Computed values

Te4 Th1 in P4/nbm | r2SCAN+rVV10 | formation enthalpy: -0.9 eV per atom
Al2 C2 Hf1 Nb2 in P-3m1 | r2SCAN | bulk modulus B_0: 161 GPa
chalcopyrite MgGeAs₂ | HSE06 with spin-orbit coupling where it matters, at 300 K | HSE06 density-of-states hole mass m_dh: 0.32 m0
Bi6 Hf2 O18 Rb7 Sc1 in P-31m | r2SCAN | calculated density: 5.98 g/cm^3 | decomposition energy (negative if stable): 82 meV/atom | E_coh per atom: 4.53 eV per atom
Bi2 Nb5 W1 in P4mm | r2SCAN | calculated density: 10.43 g/cm^3 | decomposition energy (negative if stable): 66 meV/atom | E_coh per atom: 5.58 eV per atom | total DOS at the Fermi energy: 0.75 per eV per atom
Ba2 N1 O8 S1 Ta7 in P4/nmm | r2SCAN | bulk modulus B_0: 162 GPa
Ir3 Ni2 Zn3 in P4/mmm | r2SCAN | bulk modulus B_0: 219 GPa
TlPO4 in Cmcm, (011) surface | r2SCAN+rVV10 | surface formation energy: 0.9 J/m^2
As2 Cs3 Y1 in Ibam | r2SCAN | bulk modulus B_0: 15 GPa
In20 N24 Sn3 in P31m, (0001) surface plane | r2SCAN | surface formation energy: 1.6 J/m^2
Co2Ni2Pt5 in I4/mmm | r2SCAN | formation enthalpy: -0.1 eV per atom
LuNi4In in F-43m | r2SCAN | elastic shear modulus: 65 GPa | E: 172 GPa